Calculated properties

formula & space group & system & theory & remark & phonon frequency (below which 50% of the heat is carried) [THz] & phonon mean free path (below which 50% of the heat is carried) [nm] \\
\hline
3C-silicon carbide & F$\bar{4}$3m, no. 216 & $\mathrm{Ga_{C}}$ center, charge +2, 3 unpaired electrons, no free-carrier scattering, 1e20 defects/cm³, 300 K, relaxation-time approximation & HSE06 (partly with r2SCAN force constants) + T-matrix and Boltzmann transport & the same calculation in r2SCAN missed its lab check on dopants that give free carriers; the defect's scattering is probably a little low; leaves out scattering by the defect's spin or reorientation; may not be converged in the phonon mesh; from a small supercell, whose images affect the defect strongly & 2.1 & 2100 \\
cubic diamond (carbon) & - & $\mathrm{Cr_{C}}$ center, neutral, 2 unpaired electrons, 1e20 defects/cm³, 300 K, relaxation-time approximation & HSE06 (partly with r2SCAN force constants) + T-matrix and Boltzmann transport & the same calculation in r2SCAN missed its lab check; leaves out scattering by the defect's spin or reorientation; from a small supercell, whose images affect the defect strongly & 5.5 & 650 \\